Computed values

MoIr3 (space group P63/mmc); MACE-MPA-0 (machine-learned potential); ΔHf -0.3 eV/atom
Ba2SrIn2AsP3 (space group Cm); r2SCAN50+SOC; calculated E_gap 3.0 eV
Ti₃ZnCu₂Ga₆ (space group C2/m, no. 12); PET-OMat-S (machine-learned potential); average volume per atom 15 Å3/atom
In₂SnS₅ (space group P1, no. 1); DFT-PBEsol; average volume per atom 29 Å3/atom
RbYLuF₇ (space group Amm2, no. 38); PET-MAD-S 1.6+D3(BJ) (machine-learned potential); compression modulus 65 GPa
MgCdZn₃O₅ (space group Imm2, no. 44); HISS; me* 0.32 m0
InN, +1.5% [11̄00]/[0001] shear strain; DFT-r2SCAN; mean nearest-neighbour distance 2.162 Å; shortest In–X distance (X in the first shell) 2.162 Å; maximum first-shell bond length around indium 2.173 Å
ScTi₅ (space group P6̄2m, no. 189); PET-MAD-S 1.6 (machine-learned potential); ΔHf 0.0 eV/atom
In₃Ga₄Sb₇ (space group R3m, no. 160); DFT (LDA) (remark: doubtful: it includes the strain energy of another functional's geometry); ΔHf -0.1 eV/atom
Ga₆Sb₃SeS₂ (space group C2/m, no. 12); DFT-PBEsol; mean bond length at the Se site for 6-fold coordination 2.726 Å; mean bond length at the S site for 6-fold coordination 2.649 Å
ScInAl2N4 (space group C2/m), +1.6% biaxial strain in the (100) plane; DFT-r2SCAN; maximum first-shell bond length around indium 2.285 Å; relative change in the (100) interplanar spacing -0.549 %
Y₂Si₃Al₃ (space group Pmmm, no. 47), at the lattice parameters of Y₂Ga₃Al₃; HSE12s; calculated E_gap 0.0 eV